Simulation summary

We ran DFT (r2SCAN) on the Sc-Ga-Al compound Sc5Ga5Al2 (C2/m) and found that its states at the Fermi level is 0.46 per eV per atom. We ran r2SCAN+rVV10 on the europium uranium sulfide Eu3US6 (R-3) and found that its states at the Fermi level is 1.28 per eV per atom. When the magnesium palladium indium antimonide Mg2Pd4InSb (R-3m) is calculated with DFT (r2SCAN), the states at the Fermi level is 0.33 per eV per atom. We ran DFT (r2SCAN) on the Ni-Rh-Ga compound NiRh5Ga6 (C2/m) and found that its states at the Fermi level is 0.29 per eV per atom. We ran r2SCAN+rVV10 on Tl3Th2PuTe6 (C2/m) and found that its states at the Fermi level is 0.43 per eV per atom. When the ytterbium gallium germanide YbGaGe (P6_3/mmc) is calculated with DFT (r2SCAN), the states at the Fermi level is 0.43 per eV per atom. We ran DFT (r2SCAN) on the Sc-Mg-Au compound ScMgAu2 (Fm-3m) and found that its states at the Fermi level is 0.47 per eV per atom. When the francium europium silver bromide Fr2EuAgBr6 (Fm-3m) is calculated with r2SCAN+rVV10, the states at the Fermi level is 0.41 per eV per atom. When the Mg-Pd-In compound Mg4Pd2In3 (C2/m) is calculated with DFT (r2SCAN), the states at the Fermi level is 0.25 per eV per atom. When the Y-Pd-Ag compound YPdAg (Cmcm) is calculated with DFT (r2SCAN), the states at the Fermi level is 0.49 per eV per atom. We ran DFT (r2SCAN) on the yttrium scandium tin nitride Y2Sc2Sn2N (I4/mmm) and found that its states at the Fermi level is 0.55 per eV per atom. When Mn3NiIr12 (P4/mmm) is calculated with DFT (r2SCAN), the states at the Fermi level is 0.90 per eV per atom.